Computed values

formula	case	method	remark	result
reconstructed clean monoclinic HfO2(001) in which each replaced O then gave way to 2 F, at 0.9 per nm²	recoil ejection of Hf from the surface, kick along the outward normal to the Hf atom, which has 5 Hf-O and 1 Hf-F bonds to the surface and lies 1.20 Å below the highest atom, 1.06 nm² cell at 0 K	RPBE on r²SCAN geometries	not checked against measurements	energy to remove a neutral Hf atom to infinity without relaxation 22.57 eV
initially clean Mo(110) surface with S at a coverage of 10.7 × 10¹⁴ cm⁻²	recoil ejection of S from the surface, kick along the outward normal to the S atom, which has 3 S-Mo bonds to the surface and is outermost, 0.84 nm² cell at 0 K	r²SCAN+rVV10 on r²SCAN geometries	the same calculation in r2SCAN missed its lab check on differences between elements' cohesive energies	energy to remove a neutral S atom to infinity without relaxation 5.47 eV
pristine (110) facet of GaSb	recoil ejection of Sb from the surface, kick along the outward normal to the Sb atom, which has 3 Sb-Ga bonds to the surface and is outermost, 1.58 nm² cell at 0 K	HSE06 on r²SCAN geometries	not checked against measurements	energy to remove a neutral Sb atom to infinity without relaxation 5.25 eV
initially clean Al(111) surface with Cl at a coverage of 1.2 × 10¹⁴ cm⁻²	recoil ejection of AlCl from the surface, kick along the outward normal to the group fragment of 1 Al and 1 Cl as a whole, which has 6 Al-Al bonds to the surface and whose Al lies 2.18 Å below the highest atom, 0.83 nm² cell at 0 K	RPBE on r²SCAN geometries	the same calculation in r2SCAN missed its lab check on differences between elements' cohesive energies	frozen-atom removal energy (to take neutral fragment of 1 Al and 1 Cl far away with every atom frozen) 1.83 eV
initially bare MgO(100) surface with O replaced by 2 Cl (5.7 per nm²)	recoil ejection of Mg from the surface, kick along the outward normal to the Mg atom, which has 6 Mg-Cl bonds to the surface and lies 1.42 Å below the highest atom, 1.41 nm² cell at 0 K	r²SCAN+rVV10 on r²SCAN geometries	not checked against measurements	energy to remove a neutral Mg atom to infinity without relaxation 9.69 eV
TiN (100) (bare starting surface, added oxygen coverage 5.6 nm⁻²)	recoil ejection of TiO2 from the surface, kick along the outward normal to the group TiO2 as a whole with ligands that it shared with its neighbours, which has 2 Ti-N and 2 O-Ti bonds to the surface and whose Ti lies 1.04 Å below the highest atom, 0.71 nm² cell at 0 K	r2SCAN	not checked against measurements	E_removal (neutral TiO2 to infinite separation, unrelaxed) 11.85 eV
rearranged form of fluorinated β-Ga2O3(010), with terminal F and bridging F	recoil ejection of GaF from the surface, kick along the outward normal to the group GaF as a whole with ligands that it shared with its neighbours, which has 2 Ga-O, 3 Ga-F and 1 F-Ga bonds to the surface and whose Ga lies 1.57 Å below the highest atom, 1.37 nm² cell at 0 K	HSE06 on r²SCAN geometries	not checked against measurements	E_removal (neutral GaF to infinite separation, unrelaxed) 11.05 eV
initially clean Cu(110) surface with Cl at a coverage of 8.4 × 10¹⁴ cm⁻²	recoil ejection of CuCl from the surface, kick along the outward normal to the group CuCl as a whole with ligands that it shared with its neighbours, which has 7 Cu-Cu, 1 Cu-Cl and 2 Cl-Cu bonds to the surface and whose Cu lies 1.82 Å below the highest atom, 0.72 nm² cell at 0 K	PBEsol on r²SCAN geometries	the same calculation in r2SCAN missed its lab check on differences between elements' cohesive energies	E_removal (neutral CuCl to infinite separation, unrelaxed) 4.24 eV
Si0.5Ge0.5(100)-(2×1):H, one H per dimer atom, with an added O areal density of 1.6 nm⁻²	recoil ejection of SiH from the surface, kick along the outward normal to the group SiH as a whole, which has 2 Si-Ge and 1 Si-O bonds to the surface and whose Si lies 1.36 Å below the highest atom, 1.22 nm² cell at 0 K	RPBE on r²SCAN geometries	not checked against measurements	E_removal (neutral SiH to infinite separation, unrelaxed) 6.93 eV
AlN (10-10) bearing one F on every topmost Al atom and one H on every topmost N atom	recoil ejection of Al from the surface, kick along the outward normal to the Al atom, which has 4 Al-N bonds to the surface and lies 2.45 Å below the highest atom, 0.93 nm² cell at 0 K	r²SCAN+rVV10 on r²SCAN geometries	not checked against measurements	energy to remove a neutral Al atom to infinity without relaxation 14.18 eV
amorphous SiO2 with free surface OH in reconstructed form, with HF added at 0.7 per nm²	recoil ejection of SiF(OH) from the surface, kick along the outward normal to the group SiF(OH) as a whole, which has 2 Si-O bonds to the surface and whose Si lies 1.39 Å below the highest atom, 1.45 nm² cell at 0 K	PBEsol on r²SCAN geometries	not checked against measurements; a learned potential made the glass	E_removal (neutral SiF(OH) to infinite separation, unrelaxed) 11.06 eV
initially bare α-Al2O3(0001), then modified (O replaced by 2 Cl: 5.1 per nm²)	recoil ejection of AlCl from the surface, kick along the outward normal to the group fragment of 1 Al and 1 Cl as a whole with ligands that it shared with its neighbours, which has 2 Al-O, 2 Al-Cl and 1 Cl-Al bonds to the surface and whose Al lies 4.32 Å below the highest atom, 1.37 nm² cell at 0 K	HSE06 on r²SCAN geometries	not checked against measurements	frozen-atom removal energy (to take neutral fragment of 1 Al and 1 Cl far away with every atom frozen) 10.63 eV